Computed values

crystal, space group, functional, heat of formation [eV per atom]
monoclinic BaIn2BiSb, "P2/m, No. 10", r²SCAN+rVV10, -0.59
tetragonal Ba2ZrMoO6, "I4/mmm, No. 139", r²SCAN+U, -3.16